DFT results

With r2SCAN, we obtain for Be₂GeO₄ [I4̄] a volume per atom of 9.1 A^3/atom. With HSEsol, we obtain for BaYAlTiO₆ [Cm] a formation energy per atom of -3.39 eV/atom. Calculations on Be₂B₂O₅ [Cmc2₁] with DD-r2SCANH yield a theoretical band gap Eg of 11.74 eV. With r2SCAN+rVV10, we obtain for KMg₂SbP(100) [P4/nmm] an E_surf of 0.45 J m⁻². With strained cells' levels (r2SCAN, without spin-orbit coupling), we obtain for Au₃Ge₂Si₃P₆ [I4̄3m] (temperature: 900, bands: hse06, carriers: holes, doping: 19) a deformation potential E_def of the valence band of 3.1 eV. Calculations on the (0001) surface of Lu5Ir3 [P63/mcm] with r2SCAN yield a work function φ of 3.12 eV. With r2SCAN, we obtain for LiNi₃Zn₂ [P3̄m1] a B0 of 142 GPa. With r2SCAN, we obtain for Sr3SnS4 [R3m] a rigidity modulus of 25 GPa and a Young's modulus of 64 GPa.